TmS (space group No. 225) was studied in DFT (r2SCAN), where its Tm 5d orbital occupancy per atom equals 2.3, its S 3p orbital occupancy per atom equals 4.6 and its occupied S 3p band center relative to the Fermi level equals -5.91 eV.
Within DFT (r2SCAN), KCuCoSe₃ (space group No. 11) is found to have a Se 4p orbital occupancy per atom of 4.7 and an occupied Se 4p band center relative to the Fermi level of -3.18 eV.